When an O atom (bonded to 1 Ga and 2 Zn; 3.24 Å from the defect) at an O vacancy holding one H (charge +1; as H on metal; the missing O was bonded to 1 Ga and 3 Zn; nearest metals Ga at 1.8 Å, Zn at 2.0 Å, Zn at 2.3 Å, Zn at 3.1 Å and Ga at 3.4 Å) in amorphous Ga-Zn oxide (Ga:Zn = 1:2) is calculated with DFT-r2SCAN (remark: such values missed their lab check; a learned potential made the glass; includes a lasting rearrangement of the glass), the ¹⁷O quadrupole coupling constant (C_Q) is 6.66 MHz and the ηQ is 0.08.
We ran LAK on r2SCAN geometries on an O atom (bonded to 3 In and 1 Ga; 2.76 Å from the defect) at an O vacancy holding one H (charge +1; as H on metal; the missing O was bonded to 3 In; nearest metals In at 2.0 Å, In at 2.1 Å, In at 2.3 Å, Zn at 2.8 Å and Ga at 3.3 Å) in amorphous In-Ga-Zn oxide (In:Ga:Zn = 3:1:1) (remark: such values missed their lab check; a learned potential made the glass; includes a lasting rearrangement of the glass) and found that its ¹⁷O quadrupole coupling constant (C_Q) is 2.72 MHz.
When an O atom (bonded to 3 Ga; 3.03 Å from the defect) at interstitial H (charge -1; as a hydroxyl; nearest metals Ga at 2.4 Å, Ga at 2.4 Å, Ga at 2.9 Å, Ga at 3.3 Å and Ga at 3.4 Å) in amorphous Ga2O3 is calculated with DFT-r2SCAN (remark: such values missed their lab check; a learned potential made the glass; metals trap two of the electrons; includes a lasting rearrangement of the glass), the ¹⁷O quadrupole coupling constant (C_Q) is 6.11 MHz and the ηQ is 0.48.
When an O atom (bonded to 2 In, 1 Ga and 1 Zn; 2.76 Å from the defect) at an O vacancy with one H 2.8 Å away (charge -1; as H on metal; the missing O was bonded to 1 In, 1 Ga and 2 Zn; the metals nearest to the vacant site are Ga at 1.5 Å, In at 1.8 Å, Zn at 2.7 Å, Zn at 2.9 Å and Zn at 3.0 Å) in amorphous InGaZnO_x (In/Ga/Zn molar ratio 3/1/2) is calculated with LAK on r2SCAN geometries (remark: such values missed their lab check; a learned potential made the glass; it may ionize in a larger cell; metals trap two of the electrons, and in HSE06 such forms are almost never as stable as charge +1), the ¹⁷O quadrupole coupling constant (C_Q) is 3.09 MHz.